Calculated properties

crystal & symmetry & method & remark & result & measured \\
\hline
orthorhombic cobalt diselenide & - & r2SCAN+rVV10 & - & highest magnetic moment on any atom 1.11 μ_B; magnetization 0.23 T; magnitude of the spin polarization at the Fermi level 100 %; ferromagnetic stabilization energy relative to the lowest competing magnetic order 69.8 meV per magnetic atom & - \\
iron(II,III) oxide & Pmma & r2SCAN+U & the magnetic order is undecided & highest magnetic moment on any atom 3.91 μ_B; magnetization 0.60 T; ferromagnetic stabilization energy relative to the lowest competing magnetic order -157.5 meV per magnetic atom & Fe3O4 (Fd-3m): ordered moment 4 μB (powder, for Fe, 298 K, A (tetrahedral) site, room temperature uncertain); Fe3O4 (spinel, Fd-3m): saturation magnetisation 0.6 T (293 K) \\
Sr$_{3}$GaO$_{2}$ & P$\bar{6}$m2 & r2SCAN & the magnetic order is undecided & highest magnetic moment on any atom 0.12 μ_B; magnetization 0.03 T; magnitude of the spin polarization at the Fermi level 65 % & - \\
MnIr$_{3}$ & R$\bar{3}$m & r2SCAN & - & highest magnetic moment on any atom 3.44 μ_B; magnetization 0.00 T; magnitude of the spin polarization at the Fermi level 0.00 %; ferromagnetic stabilization energy relative to the lowest competing magnetic order -261 meV per magnetic atom & - \\